Calculated properties

| Formula | System | Method | Ionisation energy [eV] |
|---|---|---|---|
| (001) perovskite gadolinium indate surface | film thickness 8.3 Å | DFT-PBEsol | 5.85 |